Calculated properties

Q: What does PBEsol give for Mg1 Na2 S3 Se1 Zr1 (space group C2/m, No. 12) (50% unlike-species pairs, C2/m ordering)?
A: The atomic volume is 20.5 A^3/atom.

Q: What does EAM (force field) give for Co2 Ni8 Pd1 Pt1 (space group C2/m, No. 12)?
A: The atomic volume is 11.5 A^3/atom.

Q: What does PET-OMat-S (machine-learned potential) give for Al1 Pd2 (space group C2/m, No. 12)?
A: The atomic volume is 14.8 A^3/atom.

Task: estimate the PBEsol result for Nb2 Ni1 Si4 Ti1 (space group Pm, No. 6).
Answer: atomic volume 14.4 A^3/atom

Task: estimate the rMS-RPBEl result for ordered Nb₀.₇₅Ta₀.₂₅Mo (space group P4/mmm, No. 123).
Answer: atomic volume 16.6 A^3/atom

Task: estimate the HSE06 result for Mo1 O12 Y6 (space group R3̄, No. 148).
Answer: atomic volume 13.4 A^3/atom

Task: estimate the SevenNet-0 (machine-learned potential) result for YbZnSbF (space group P4/nmm) (remark: doubtful: it relaxed to a cell whose proportions differ from the given one's by over 8%).
Answer: atomic volume 20.1 A^3/atom

Task: estimate the r²SCAN result for Ag1 Au4 Sb1 (space group Cmmm, No. 65).
Answer: atomic volume 18.9 A^3/atom

Q: What does OFR2 give for Au3 Bi1 In1 (space group P3m1, No. 156)?
A: The atomic volume is 22.6 A^3/atom.

Task: estimate the PET-OMat-S (machine-learned potential) result for Co1 Ge2 Ni3 (space group P3m1, No. 156).
Answer: atomic volume 11.8 A^3/atom

Task: estimate the r²SCAN result for CrPd2Ag (space group P4/mmm) (at 16 GPa).
Answer: atomic volume 14.1 A^3/atom

Q: What does MACE-MPA-0 (machine-learned potential) give for Co3 Fe1 Ni4 (space group Immm, No. 71) ((100)-plane biaxial strain: -0.8%)?
A: The atomic volume is 11.0 A^3/atom.

Q: What does r²SCAN+rVV10 give for Sc2 Se1 Te2 (space group R3̄m, No. 166) ((0001)-plane biaxial strain: +1.6%)?
A: The atomic volume is 28.1 A^3/atom.

Task: estimate the rev-vdW-DF2 result for ordered GaTe₀.₅Se₀.₅ (space group P6₃mc, No. 186) ((0001)-plane biaxial strain: +0.8%).
Answer: atomic volume 28.2 A^3/atom

Q: What does GFN1-xTB (tight binding) give for Ga2AlP3 (space group Cm) (at 3 GPa)?
A: The atomic volume is 21.2 A^3/atom.

Task: estimate the PBEsol result for Ba2 Ga1 O6 V1 (space group Fm3̄m, No. 225).
Answer: atomic volume 12.1 A^3/atom

Q: What does PBEsol give for O8 Si1 Zr3 (space group P4̄m2, No. 115)?
A: The atomic volume is 10.6 A^3/atom.

Task: estimate the r²SCAN result for Al1 Co2 Ti1 (space group P4/mmm, No. 123).
Answer: atomic volume 12.1 A^3/atom

Task: estimate the r²SCAN result for Au2 Cd1 Se3 Si1 Te1 (space group Cm, No. 8).
Answer: atomic volume 26.5 A^3/atom

Task: estimate the PBEsol result for Ni1 Pd4 Ru4 (space group I4/mmm, No. 139).
Answer: atomic volume 13.6 A^3/atom

Task: estimate the vdW-DF3-opt1 result for Ge1 Ni2 S4 (space group Fd3̄m, No. 227) ((001)-plane biaxial strain: +1.5%).
Answer: atomic volume 16.7 A^3/atom

Q: What does GFN1-xTB (tight binding) give for Ge3SiC4 (space group P-6m2) (remark: doubtful: it relaxed to a cell whose proportions differ from the given one's by over 8%)?
A: The atomic volume is 18.4 A^3/atom.

Q: What does r²SCAN give for Cr3 Rh4 (space group I4/mmm, No. 139) ((001)-plane biaxial strain: -1.5%)?
A: The atomic volume is 12.6 A^3/atom.

Task: estimate the MACE-MPA-0 (machine-learned potential) result for Au2HgSiS3Se (space group Cm) (remark: doubtful: it relaxed to a cell whose proportions differ from the given one's by over 8%).
Answer: atomic volume 25.2 A^3/atom